Simulation summary

According to DFT (PBEsol), a perovskite cell of 8 BaTiO3 units with co-substitution of 2 Ba by Na and 2 Ti by Nb (one quasi-random cell, stress-free, space group Cm, pseudocubic axes a ≤ b ≤ c, single domain at 0 K and fixed strain) (remark: the same calculation in r2SCAN+rVV10 missed its lab check; seems to include a switch that may be irreversible; the cell is polar, so this may be a frozen ferroelectric's response) has a large-signal εr (E ∥ b, ±1 MV/cm) of 219, a P_ind along b (E = 1 MV/cm, stiffer sense) of 8.94 μC cm⁻², a Wst (1 MV/cm, E ∥ b, stiffer sense) of 4.01 J/cm³, a ΔPb from 0 to 1 MV/cm (E ∥ b, softer sense) of 29.61 μC cm⁻² and an energy-storage density W at E = 1 MV/cm (E ∥ b, softer polarity) of 5.04 J/cm³.